Simulation summary

## low-density a-InGaZnO4 (ρ = 5.53 g/cm³), O atom (neighbours Ga at 1.83 Å (which has 4 O), Zn at 1.96 Å (4 O), In at 2.06 Å (5 O)), pristine structure from quench run 4, 1 eV line broadening, absolute energy scale set by the measured peak of ZnO
r2SCAN with half a core hole results
remark: such values missed their lab check; a learned potential made the glass
onset of the O K-edge absorption (where the cross-section reaches 0.25 Mb): 531.30 eV
centroid of the O K-edge absorption (over 528 to 548 eV): 538.81 eV
peak energy of the O K-edge absorption (1st of 4 peaks): 532.2 eV
peak energy of the O K-edge absorption (2nd of 4 peaks): 535.9 eV
peak energy of the O K-edge absorption (3rd of 4 peaks): 537.9 eV
peak energy of the O K-edge absorption (4th of 4 peaks): 540.4 eV